With RPBE on r2SCAN geometries, we obtain for the Rh_i defect in WSi2 in I4/mmm, No. 139 (remark: not checked against measurements; may not be converged with the cell's size) a solution energy of Rh relative to bulk Rh of 3.53 eV.

With DFT-PBEsol, we obtain for the band of the symmetric Ti-O stretch of O bonded to three Ti (the higher in wavenumber of 2 such; one mode per cell) on TiN(111), with a full layer of O in the places of the next N (in-plane cell area of 0.9 nm²) (remark: not checked against measurements; an idealized termination) an IR intensity per cell with the field normal to the surface of 120 km/mol.

Calculations on Li_Ga–Be_i in wurtzite GaN (total magnetic moment 1 μB for q = +1 and 0 μB for q = 0) with HSE06 + one-dimensional multiphonon theory (remark: it has rearranged away from the named sites; the same atoms are lower as another defect; near or past the s-wave limit, so it only shows fast capture; such values missed their lab check badly, and real capture can be far faster) yield a direct non-radiative multiphonon capture cross-section for holes at 300 K, defect initially in charge state 0 of 1.1e-14 cm², a direct non-radiative multiphonon capture cross-section for holes at 450 K, defect initially in charge state 0 of 1.1e-14 cm², a hole trapping coefficient at 300 K via direct multiphonon emission, trap charge state 0 prior to capture of 1.1e-07 cm³/s and an E_a of the hole-capture cross-section σ_p(T) around 300 K (initial charge state q = 0) of 0.00 eV.

Calculations on the reaction Rh(acac)(cod)* + O* → Rh(CH3C(O)CHC(CH2)O)(cod)* + OH* on Rh(100) (acac: acetylacetonate, cod: 1,5-cyclooctadiene) with harmonic transition-state theory on rev-vdW-DF2 (remark: this method missed its lab check on barriers; a bond is so stretched that an adsorbate may be little more than its pieces) yield a log10 of the site-normalized backward rate constant in s⁻¹ at unit coverages, 300 °C of 1.9.

Calculations on the decomposition of surface-bound MoOCl3 to surface-bound MoCl3 and O on Mo(110) with 7.1 coadsorbed CH3 per nm² (in-plane cell area 1.12 nm²) with harmonic transition-state theory on r2SCAN+rVV10//rev-vdW-DF2 (remark: the same calculation in rev-vdW-DF2 missed its lab check on clean surfaces' barriers; the saddle has no imaginary mode on a rigid slab; the layer rearranges into a higher form than its reference, and a lower one may exist; may be too fast, as any rise to the separated fragments isn't counted; further bonds break past the saddle) yield a log10 of the reactive sticking coefficient at 300 °C, neglecting site blocking by the layer of 0.0.

With PBE0-D3(BJ)/SMD//B3LYP-D4, we obtain for the aqueous oxidation of the Si-H bond of SiH2(OH)-H by peracetic acid (3 further explicit waters, etchant at 1 mol/L, multistep oxidation) (remark: this method missed its lab check) a maximum Gibbs energy rise from the reactants or any minimum to a later transition state at 25 °C of 80.2 kJ mol⁻¹ and a log10 of the pseudo-first-order Eyring rate constant per bond in s⁻¹ at 25 °C and 1 mol/L etchant of -1.3.

Calculations on the reactant complex of the gas-phase ligand exchange AlH(CH3)2 + Si(CH3)3(N(CH3)2) → AlH(N(CH3)2)(CH3) + Si(CH3)4 (singlet) with ωB97X-D3(BJ) yield an entropy relative to the separated reactants at 298 K and 1 bar of -212.4 J/(mol K) and a net Hirshfeld charge on the first reactant moiety of -0.32 e.

Calculations on the band of the Si-O stretch of OH bonded to Si (mixed with the motion of the slab's own bonds; one mode per cell) at the reacting site after the step O-H* + O-SiCl3* → (O)2SiCl2* + HCl (earlier: SiCl4 binds at O-H and loses Cl as HCl) on amorphous SiO2 surface carrying 4.1 × 10¹⁴ OH/cm² (in-plane cell area of 1.5 nm²) with r2SCAN+rVV10 (remark: one small patch, and a learned potential made the glass; the product may have lower forms) yield a mean length of the bonds involved in the stretch of 1.600 angstrom, a Cartesian harmonic force constant k coupling the two atoms along their bond of 31.3 eV/Å² and a portion of the band attributable to the stated motion of 66 %.

Calculations on an antiparallel bilayer of GaSe-type AlS on HfS2 sliding from AbC AccA to AbC BaaB stacking (stacking written from the bottom layer up, anion sites capitalized, lattice mismatch fully accommodated by strain) with r2SCAN+rVV10 (remark: not checked against measurements) yield a lattice parameter a of 3.590 angstrom, a biaxial strain in the HfS2 layer of -1.02 %, a biaxial strain of the GaSe-type AlS layer of 0.93 %, a change in the electrostatic potential step (top vacuum minus bottom vacuum) of -28.9 mV, a magnitude of ΔP_2D/2 on switching (out-of-plane dipole per unit area) of 0.128 pC/m and an interlayer binding energy (in AbC AccA stacking) of 16.02 meV/Å².

Calculations on a C atom (in C6H15O3Si; bonded to 3 H and C; one of 3 alike) of reacted Si(OEt)4 (split into C6H15O3Si (on Hf and O) and C2H5O (on Hf)) on bare m-HfO2(001) surface (adsorption density 0.95 nm⁻²) with r2SCAN ΔSCF on r2SCAN+rVV10 geometries (remark: not checked against measurements; the surface is metastable, as it has a lower form; other products may be lower) yield a C 1s binding energy shift vs. C bonded to 3 H and C in gas-phase TEOS of 0.65 eV, an initial-state part of the C 1s shift (relative to C bonded to 3 H and C in gaseous Si(OEt)4) of 1.59 eV and a final-state (screening) part of the C 1s shift (relative to C bonded to 3 H and C in gaseous Si(OEt)4) of -0.94 eV.

With DFT-HSE06, we obtain for Ge on Y's site next to Si on Y's site in cubic Y2O3 in Ia-3 (charge +1, spin 1/2, on the Y site with 6 O at a mean 2.28 Å and the Y site with 6 O at a mean 2.28 Å, about C1 symmetry, nucleus: O with 3 Y at 2.17 to 2.24 Å, 2.59 Å from the atom with the most spin, the higher in isotropic coupling's size of 2 such) (remark: this charge is never the stable one) a ¹⁷O HFC principal value A_ii (lowest in magnitude) of -33.7 MHz, an intermediate-magnitude principal value of the ¹⁷O hyperfine tensor of -33.8 MHz, a ¹⁷O HFC principal value A_ii (greatest in magnitude) of -66.7 MHz and a core-polarization contribution to the ¹⁷O isotropic hyperfine coupling constant of 8.63 MHz.

With r2SCAN molecular dynamics, we obtain for one impact of a neutral 35 eV Ar atom on amorphous Si3N4 with NH2 and NH (rearranged configuration) (target at 0 K, bombarded at normal incidence, line of incidence 1.12 Å from N (4.2 Å below the surface) and 0.41 Å from Si (5.2 Å below), depth zero at the highest host atom, negative on the vacuum side) (remark: one trajectory, not a mean; a learned potential made the glass) a kinetic energy carried by the projectile 1 fs into the trajectory of 35.01 eV, a kinetic energy carried by the projectile 6 fs into the trajectory of 34.95 eV, a kinetic energy carried by the projectile 11 fs into the trajectory of 34.75 eV, a kinetic energy carried by the projectile 16 fs into the trajectory of 34.41 eV, a kinetic energy carried by the projectile 21.1 fs into the trajectory of 34.03 eV and a kinetic energy carried by the projectile 26.2 fs into the trajectory of 32.69 eV.